We ran DFT-LDA on a (110) film of SrTl (about 8 Å thick, with Ba for the outermost Sr) and found that its electron work function is 3.13 eV.
We ran HSE06 hybrid DFT on a (001)-oriented NbRhAs2 surface in Pnma (12.7 Å thick) and found that its electron work function is 4.57 eV.
We ran DFT (PBEsol) on the (001) surface of PtAg2 in P2/m (12.3 Å film) (remark: doubtful) and found that its electron work function is 4.72 eV.
We ran mTASK on a 2D form of PdNb2Te6 in C2/m (2-layer-thick film) and found that its electron work function is 4.49 eV.